{"compound": "ZrHfO4", "space_group": "I-4m2", "system": "+3% biaxial strain in the (001) plane", "method": "GGA-PBEsol", "lowest q = 0 optical phonon frequency ν_opt (minus sign if imaginary) [cm⁻¹]": 123.0, "one-third of the trace of the high-frequency dielectric tensor": 4.344, "mean long-wavelength refractive index": 2.084, "signed birefringence (n_ε − n_ω)": -0.029}
{"compound": "InAuSb2", "space_group": "P3m1", "system": "on the lattice of InGaSb2", "method": "PBE+SOC", "density of states within about 0.2 eV of the Fermi energy [states/eV per atom]": 0.812}
{"compound": "SrC2N2Te2", "space_group": "C2/c", "method": "GGA-PBE", "remark": "doubtful: it includes the strain energy of another functional's geometry", "E_form [eV per atom]": -0.14}
{"compound": "Ti3Mo5N8", "space_group": "Pmm2", "system": "+3% axial strain in the [001] direction", "method": "GGA-PBEsol", "density of states within about 0.4 eV of the Fermi energy [states/eV per atom]": 0.341}